Task: estimate the r²SCAN ΔSCF on r²SCAN+rVV10 geometries result for a surface Cu atom (bonded to 9 Cu, and to P of the adsorbate; level with the adsorbate-free surface's top heavy atom) beside reacted POCl3 (split into Cl2OP (on Cu) and Cl (on Cu)) on clean Cu(111) surface (adsorbed at an areal density of 1.14/nm²) (remark: its lab check passed, but had no case like this; other products may be lower).
Answer: Cu 2p3/2 XPS peak position on a Fermi-referenced binding-energy scale calibrated with one measured line 933.18 eV, Cu 2p3/2 binding energy shift relative to the substrate peak 0.38 eV, Cu 2p3/2 XPS shift due to initial-state effects, measured from the substrate's own peak 0.49 eV and final-state contribution to the Cu 2p3/2 core-level shift relative to the substrate peak -0.11 eV

Q: What does harmonic transition-state theory on rev-vdW-DF2 give for the reaction CH4* → CH3* + H* on Pt(111) (remark: this method missed its lab check on barriers)?
A: The log10 k_fwd (s⁻¹) at 200 °C is 5.4, the log10 k_fwd (s⁻¹) at 300 °C is 6.4, the log10 k_fwd (s⁻¹) at 400 °C is 7.1, the log10 of the reverse reaction rate per site in s⁻¹ at unit coverages and 300 °C is 6.3 and the log₁₀ of the surface reaction probability per collision from the gas phase at 300 °C is -5.1.